Computed values

Formula & Space group & System & Theory & Result \\
\hline
Y4LuP5 & I4/m & +3% biaxial strain in the (001) plane & PBEsol & N(E) within ~0.2 eV of E$_{F}$ 0.112 states/eV per atom; E$_{strained}$ − E$_{unstrained}$ 26.36 meV/atom; average in-plane stress (σ$_{xx}$ + σ$_{yy}$)/2 (tensile > 0) 6.083 GPa \\
monoclinic ordered PtCoSi$_{0.75}$Ge$_{0.25}$ & Pm & - & PBEsol & N(E) within ~0.4 eV of E$_{F}$ 0.671 states/eV per atom; spin polarization ratio near the Fermi energy -28.74 %; highest spin magnetic moment among all atomic sites 0.810 μB \\